First-principles data

| compound | space group | system | theory | remark | result |
|---|---|---|---|---|---|
| GaAs (gallium(III) arsenide) | - | S on the As site complexed with Si on the As site, charge 0, atom: Ga with 1 Si at 2.37 Å, 2 As at 2.46 Å and 1 S at 2.54 Å, 2.4 Å from the defect | HSE06 ΔSCF on r2SCAN geometries | such values missed their lab check, which had only other elements; one k-point can split like atoms by about 0.3 eV | Ga 2p XPS chemical shift relative to the defect-free host 0.03 eV |
| amorphous Ga-Zn oxide (Ga:Zn = 2:1) | - | Ga atom (neighbours O at 1.87, 1.91, 1.98 and 2.00 Å; H at 1.68 Å; nearest metal Ga at 2.88 Å; 1.68 Å from the defect) at an O vacancy holding one H (charge +1; as H on metal; the missing O was bonded to 2 Ga and 1 Zn; nearest metals Ga at 1.7 Å, Zn at 1.8 Å, Ga at 3.0 Å, Zn at 3.3 Å and Ga at 3.5 Å) | r2SCAN ΔSCF | not checked against measurements; a learned potential made the glass; without the cell's charged background, about 0.2 eV higher per unit of positive charge | ΔE<sub>B</sub>(Ga 2p) with respect to the pristine-film Ga average 0.07 eV |
| non-crystalline Ga<sub>2</sub>O<sub>3</sub> | - | Ga atom (with a share of the trapped electrons; neighbours O at 1.84, 1.88 and 1.95 Å; nearest metal Ga at 2.42 Å; 2.97 Å from the defect) at interstitial H (charge -1; as a hydroxyl; nearest metals Ga at 2.4 Å, Ga at 2.5 Å, Ga at 2.8 Å, Ga at 3.0 Å and Ga at 3.0 Å) | r2SCAN ΔSCF | not checked against measurements; a learned potential made the glass; metals trap two of the electrons; includes a lasting rearrangement of the glass; without the cell's charged background, about 0.2 eV higher per unit of positive charge | ΔE<sub>B</sub>(Ga 2p) with respect to the pristine-film Ga average -0.03 eV |
| wurtzite GaN | P63mc | Zn on Ga's site next to a vacancy of N, charge 0, atom: Ga with 3 N at 1.95 to 1.96 Å, 1.9 Å from the defect | HSE06 ΔSCF on r2SCAN geometries | such values missed their lab check, which had only other elements | Ga 2p XPS chemical shift relative to the defect-free host 0.27 eV |
| amorphous GaZnO_x (Ga/Zn = 1/5) | - | Ga atom (neighbours O at 1.82, 1.82, 1.83 and 1.93 Å; nearest metal Zn at 3.04 Å; 2.48 Å from the defect) at interstitial H (charge +1; as a hydroxyl; nearest metals Ga at 2.5 Å, Zn at 2.6 Å, Zn at 2.9 Å, Zn at 2.9 Å and Zn at 3.0 Å) | r2SCAN ΔSCF | not checked against measurements; a learned potential made the glass; without the cell's charged background, about 0.2 eV higher per unit of positive charge | ΔE<sub>B</sub>(Ga 2p) with respect to the pristine-film Ga average 0.66 eV |
| amorphous phase of In-Ga-Zn-O with 2:3:1 cation stoichiometry | - | Ga atom (neighbours O at 1.87, 1.88 and 1.93 Å; H at 1.53 Å; nearest metal Ga at 3.02 Å; 1.53 Å from the defect) at an O vacancy with one H 3.0 Å away (charge -1; as H on metal; the missing O was bonded to 2 Ga and 1 Zn; the metals nearest to the vacant site are Zn at 1.8 Å, In at 2.0 Å, In at 2.5 Å, Ga at 3.3 Å and Ga at 3.5 Å) | LAK ΔSCF on r2SCAN geometries | not checked against measurements; a learned potential made the glass; metals trap two of the electrons, and in HSE06 such forms are almost never as stable as charge +1; includes a lasting rearrangement of the glass; without the cell's charged background, about 0.2 eV higher per unit of positive charge | ΔE<sub>B</sub>(Ga 2p) with respect to the pristine-film Ga average 0.14 eV |
| diamond-cubic Ge | Fd-3m | Bi on Ge's site next to Ga on Ge's site, at the measured lattice, charge 0, atom: Ga with 3 Ge at 2.40 Å and 1 Bi at 2.68 Å, part of the defect | r2SCAN ΔSCF | such values missed their lab check, which had only other elements; one k-point can split like atoms by about 0.3 eV | Ga 2p core-level binding energy shift relative to substitutional Ga on the Ge site in charge state -1 0.46 eV; Ga 2p initial-state CLS vs. Ga_Ge (q = -1) 0.47 eV; final-state contribution to the Ga 2p core-level shift relative to Ga on the Ge site in charge state -1 -0.01 eV |
| amorphous In-Ga oxide (In:Ga = 1:5) | - | Ga atom (neighbours O at 1.83, 1.90, 2.12 and 2.23 Å; H at 1.58 Å; nearest metal Ga at 2.86 Å; 1.58 Å from the defect) at an O vacancy holding one H (charge +1; as H on metal; the missing O was bonded to 3 Ga; nearest metals Ga at 2.0 Å, Ga at 2.1 Å, Ga at 2.2 Å, In at 3.5 Å and In at 3.7 Å) | HSE06 ΔSCF on r2SCAN geometries | not checked against measurements; a learned potential made the glass; without the cell's charged background, about 0.2 eV higher per unit of positive charge | ΔE<sub>B</sub>(Ga 2p) with respect to the pristine-film Ga average 0.13 eV |
| low-density amorphous InGaZnO<sub>4</sub> (5.24 g/cm³) | - | Ga atom (neighbours O at 1.84, 1.86 and 1.89 Å; H at 1.53 Å; nearest metal Zn at 2.85 Å; 1.53 Å from the defect) at an O vacancy with one H 3.9 Å away (charge -1; as H on metal; the missing O was bonded to 2 In and 1 Ga; the metals nearest to the vacant site are In at 1.6 Å, In at 2.0 Å, In at 2.9 Å, In at 3.5 Å and Ga at 3.5 Å) | LAK ΔSCF on r2SCAN geometries | not checked against measurements; a learned potential made the glass; metals trap two of the electrons, and in HSE06 such forms are almost never as stable as charge +1; without the cell's charged background, about 0.2 eV higher per unit of positive charge | ΔE<sub>B</sub>(Ga 2p) with respect to the pristine-film Ga average 0.34 eV |
| quartz (silicon dioxide) | P3<sub>2</sub>21 | Ga on the Si site complexed with Mg on the Si site, charge -1, atom: Ga with 4 O at 1.77 to 1.97 Å, part of the defect | HSE06 ΔSCF on r2SCAN geometries | such values missed their lab check, which had only other elements | Ga 2p core-level binding energy shift relative to substitutional Ga on the Si site in charge state -1 0.93 eV |
| Al<sub>2</sub>O<sub>3</sub>/Al<sub>0.25</sub>Ga<sub>0.75</sub>N(0001) | - | Ga atom (bonded to 1 O at 1.88 Å, 2 N at 1.91 Å and 1 F at 1.92 Å; bonded to the added F; 0.8 Å into the Al0.25Ga0.75N from the interface at the Ga face (0001) of Al0.25Ga0.75N) at an N vacancy with added F (charge 0; 0.6 Å into the Al0.25Ga0.75N from the interface at the Ga face (0001) of Al0.25Ga0.75N) in a stack | HSE06 ΔSCF | atoms' shifts narrowly missed their lab check; one small model of the interface; the glass has partly ordered | Ga 2p binding energy minus its average over interior sites of the Al<sub>0.25</sub>Ga<sub>0.75</sub>N without the defect 1.16 eV |
| amorphous In-Ga oxide (In:Ga = 1:2) | - | Ga atom (with a share of the trapped electrons; neighbours O at 1.83, 1.90 and 1.96 Å; nearest metal Ga at 2.41 Å; 2.01 Å from the defect) at an O vacancy (charge 0; the missing O was bonded to 3 Ga; nearest metals Ga at 1.6 Å, Ga at 2.0 Å, Ga at 2.1 Å, In at 3.3 Å and Ga at 3.4 Å) | HSE06 ΔSCF on r2SCAN geometries | not checked against measurements; a learned potential made the glass; includes a lasting rearrangement of the glass | ΔE<sub>B</sub>(Ga 2p) with respect to the pristine-film Ga average -0.81 eV |
| SiO<sub>2</sub>/Al<sub>0.25</sub>Ga<sub>0.75</sub>N system (polar Al<sub>0.25</sub>Ga<sub>0.75</sub>N orientations) | - | Ga atom (bonded to 1 H at 1.88 Å and 4 N at 1.97 to 2.02 Å; bonded to the added H; 3.9 Å into the Al0.25Ga0.75N from the interface at the N face (000-1) of Al0.25Ga0.75N) at interstitial H (charge -1; 4.5 Å into the Al0.25Ga0.75N from the interface at the N face (000-1) of Al0.25Ga0.75N) in a stack | HSE06 ΔSCF | atoms' shifts narrowly missed their lab check; one small model of the interface | ΔE<sub>B</sub>(Ga 2p) relative to the same atom in the defect-free system -0.66 eV |
| CuAu-I ordered In<sub>0.5</sub>Ga<sub>0.5</sub>As | - | Sc on the Ga site, In and Ga in alternate (001) planes (the real alloy is mostly random), charge 0, atom: Ga with 4 As at 2.45 to 2.48 Å, 4.2 Å from the defect | HSE06 ΔSCF on r2SCAN geometries | such values missed their lab check, which had only other elements; one k-point can split like atoms by about 0.3 eV | Ga 2p XPS chemical shift relative to the defect-free host -0.02 eV |
| Al<sub>2</sub>O<sub>3</sub>/GaN(0001) | - | Ga atom (bonded to 2 O at 1.90 to 2.04 Å and 2 N at 1.92 to 1.93 Å; bonded to the added O; 0.8 Å into the GaN from the interface at the Ga face (0001) of GaN) at an N vacancy with added O (charge +1; 1.5 Å into the GaN from the interface at the Ga face (0001) of GaN) in a stack | PBEsol ΔSCF on HSE06 geometries | atoms' shifts narrowly missed their lab check; one small model of the interface; the glass has partly ordered | Ga 2p binding energy minus its average over interior sites of the GaN without the defect 1.22 eV; Ga 2p initial-state shift with respect to the average binding energy in the interior of the GaN without the defect 0.89 eV; Ga 2p core-level shift due to final-state screening, measured from the interior average of the GaN with the defect absent 0.33 eV |
| amorphous InGaZnO<sub>4</sub> capped with amorphous HfO<sub>2</sub> | - | Ga atom (bonded to 4 O at 1.82 to 1.92 Å; 3.4 Å from the defect's centre; 4.1 Å into the amorphous InGaZnO4 from the interface) at an O vacancy (charge +2; 2.4 Å into the amorphous InGaZnO4 from the interface) in a stack | r2SCAN ΔSCF on HSE06 geometries | atoms' shifts narrowly missed their lab check; one small model of the interface; includes a wider rearrangement of the stack; atoms move off their sites | ΔE<sub>B</sub>(Ga 2p) relative to the same atom in the defect-free system 0.54 eV |